compound  case  functional  remark  ⁶⁷Zn NQCC (C_Q) [MHz]
amorphous InGaZnO4 cooled from the melt at 3 K/ps  Zn atom (bonded to 3 O and 1 H; to 4 O without the defect; 1.76 Å from the defect) at an O vacancy holding one H (charge +1; as H on metal; the missing O was bonded to 2 In, 1 Ga and 1 Zn; nearest metals Ga at 1.6 Å, Zn at 2.0 Å, In at 2.2 Å, In at 2.6 Å and Zn at 3.3 Å)  HSE06 on r2SCAN geometries  such values missed their lab check; a learned potential made the glass  -31.1